DFT results

| crystal | space group | system | method | remark | result |
|---|---|---|---|---|---|
| monoclinic ZrO2 | P2_1/c | complex of substitutional carbon on the oxygen site and substitutional tantalum on the zirconium site (C_O–Ta_Zr) | HSE06 | the host may rearrange around C_O–Ta_Zr(+7); C_O–Ta_Zr(+7) may not be converged; C_O(+6) may not be converged | binding energy (positive if they attract) (C_O(+6) + Ta_Zr(+1) → C_O–Ta_Zr(+7)) -1.03 eV |
| monoclinic HfO2 | - | complex of substitutional strontium on the hafnium site and a fluorine interstitial (Sr_Hf–F_i) | HSE06 | Sr_Hf–F_i(0) can rearrange into a lower defect; the host may rearrange around Sr_Hf–F_i(0); Sr_Hf–F_i can rearrange into a lower defect; the host may rearrange around Sr_Hf(0); the host may rearrange around F_i(0); F_i can rearrange into a lower defect | binding energy (positive if they attract) (between neutral defects) 1.80 eV |
| monoclinic Ga2O3 | - | complex of substitutional carbon on the oxygen site and substitutional iron on the gallium site (C_O–Fe_Ga) | PBE0 | the host may rearrange around C_O–Fe_Ga(+6); C_O–Fe_Ga(+6) may not be converged; C_O(+5) may not be converged | binding energy (positive if they attract) (C_O(+5) + Fe_Ga(+1) → C_O–Fe_Ga(+6)) 2.22 eV |
| HfZrO4 | Pc | Al on Hf's site next to Sc on Hf's site, an ordered alloy | PBE0 | the host may rearrange around Al_Hf–Sc_Hf(+1); the host may rearrange around Al_Hf(+1) | binding energy (positive if they attract) (Al_Hf(+1) + Sc_Hf(0) → Al_Hf–Sc_Hf(+1)) 1.47 eV |
| low quartz (SiO2) | - | complex of substitutional phosphorus on the silicon site and a fluorine interstitial (P_Si–F_i) | r2SCAN | F_i can rearrange into a lower defect | binding energy (positive if they attract) (P_Si(+1) + F_i(0) → P_Si–F_i(+1)) 0.08 eV |